Simulation summary

- NbWIr6 (P4/mmm): r²SCAN calculated energy band gap 0.0 eV
- Ba$_{4}$ScU$_{3}$O$_{12}$ (No. 12): r²SCAN+U formation energy from the elements -3.5 eV per atom
- CaCoFeF$_{6}$ (No. 102): r²SCAN+U shifted to the HSE06 gap ordinary refractive index at 589 nm 1.51, index of refraction for c-polarized light (589 nm) 1.53
- Mn$_{2}$FeCo (No. 216): r²SCAN real relative permittivity (n² − k²) at 633 nm 8.8, imaginary permittivity ε″ at 633 nm 23
- Ba$_{3}$GdIrO$_{6}$ (No. 167), 155Gd Mössbauer parameters: r²SCAN isomer shift δ at the Gd site referred to a source embedded in SmPd$_{3}$ 0.46 mm/s, Gd quadrupole interaction eQV_zz -16.13 mm/s, EFG V$_{zz}$ (Gd) -36.6 ×10²¹ V/m², asymmetry parameter η of the Gd EFG tensor 0.00
- HoMn$_{2}$Ge$_{2}$ (No. 139): r²SCAN formation energy from the elements -0.6 eV per atom
- FrCr(CO$_{3}$)$_{2}$ (No. 148): HSE calculated direct band gap 4.73 eV, bandgap calculated with spin–orbit coupling (SOC) 4.65 eV
- Cs$_{4}$Ni$_{3}$O$_{6}$ (No. 2): r²SCAN+U minimum nickel–oxygen bond distance d$_{min}$ 1.79 Å, minimum cesium–oxygen bond distance d$_{min}$ 2.90 Å
- LaRuIn$_{2}$ (No. 63): r²SCAN mean imaginary dielectric constant ε₂ due to interband transitions at wavelengths of 800 to 2500 nm 22
- La2HfO5 (C2/c): r²SCAN energy above the convex hull 49 meV/atom, cohesive energy E$_{c}$ 7.30 eV per atom, mass density 7.31 g/cc, spin-orbit-corrected formation energy per atom -3.746 eV per atom
- NaNpP$_{2}$O$_{7}$ (No. 5): r²SCAN+U magnetization M 0.4 Bohr magnetons per atom
- InAlTeO$_{6}$ (No. 163): r²SCAN conduction-band effective mass parallel to the ab plane 0.30 m_e, electron m* (∥ c) 0.33 m_e
- Pd4BiSe (Imma): r²SCAN formation energy from the elements -0.2 eV per atom
- FeIr5 (P2/m): r²SCAN density of states at the Fermi level with spin-orbit coupling 0.76 per eV per atom, SOC-corrected cohesive energy 6.17 eV per atom
- RbOsOCl4 (C2/m): r²SCAN+rVV10 atomic volume 23 Å3/atom
- barium hydrogen sulfide (No. 164): r²SCAN+rVV10 conduction-band effective mass parallel to the ab plane 0.70 m_e, electron m* (∥ c) 0.59 m_e
- C$_{19}$H$_{20}$Ru (No. 2): r²SCAN+rVV10 minimum carbon–hydrogen bond distance d$_{min}$ 1.08 Å, smallest carbon–carbon separation d$_{min}$ 1.37 Å, minimum ruthenium–carbon bond distance d$_{min}$ 2.12 Å
- Ta10Ga6B (P-31m): r²SCAN average QTAIM atomic volume of Ta 15.8 Å^3, average QTAIM atomic volume of Ga 16.8 Å^3, average QTAIM atomic volume of B 12.7 Å^3
- Ca$_{2}$SeBr$_{2}$ (No. 164): r²SCAN+rVV10 shifted to the HSE06 gap ordinary refractive index at 589 nm 2.00, index of refraction for c-polarized light (589 nm) 1.97
- Cu$_{4}$AuZn (No. 191): r²SCAN DOS at E$_{F}$ 0.28 per eV per atom
- Ni$_{5}$Cu$_{3}$Zn$_{3}$ (No. 1): r²SCAN CIELAB lightness L* 81, CIE a* 1, yellowness (b*) 4, chroma (C*$_{ab}$) 4
- Rb5ErHfMo6O24 (R-3c): r²SCAN magnitude of C$_{Q}$(Mo) 1.82 MHz, position of the highest-frequency peak in the molybdenum NQR spectrum 0.540 MHz
- Mg$_{2}$Sn$_{3}$ (No. 74): r²SCAN wavelength of the dip in R(λ) 430 nm, reflectance at the dip 43 %
- AlTi4Te8 (F-43m): r²SCAN+rVV10 average electron effective mass 1.00 m_e